bare Si(100), with buckled dimers (p(2×2)), surface Si atom (bonded to 3 Si, and to C of the adsorbate; 0.3 Å below the adsorbate-free surface's top heavy atom; one of 2 alike) beside intact adsorbed benzotriazole, coverage 0.85 per nm²
functional: r²SCAN ΔSCF on r²SCAN+rVV10 geometries
remark: its lab check passed, but had no case like this
Si 2p3/2 binding energy (referenced to the vacuum level of the adsorbate-free surface, calibrated to one measured line): 104.42 eV
Si 2p3/2 binding energy shift relative to the substrate peak: 0.18 eV
Si 2p3/2 initial-state shift vs. the substrate line: 0.18 eV
final-state relaxation term in BE(Si 2p3/2) − BE(substrate Si 2p3/2): 0.00 eV